Crystal; Case; Method; Atomic charge of Sc from Bader analysis [e]; Outward shift of the Sc atom [Å]; Shortest bond length between the Sc atom and the surface [Å]; Number of unbroken bonds between the Sc atom and the surface
ScF3(100) at its fivefold site; top Sc atom (originally bonded to 5 F) carrying 1 I (the surface has 1 F fewer), 1.62 nm² cell; r2SCAN+rVV10; 2.24; 0.02; 1.98; 5